Formula & Case & Functional & Nearest Cu neighbor distance of the Mg solute [Å] & net Bader charge of the Mg solute [e] & Voronoi atomic volume of segregated Mg [Å^3] \\
\hline
Mg at the Σ3 (112)[1-10] symmetric tilt grain boundary in fcc Cu & most stable site, one solute atom per 0.63 nm² & DFT (r2SCAN) & 2.52 & 1.59 & 13.5 \\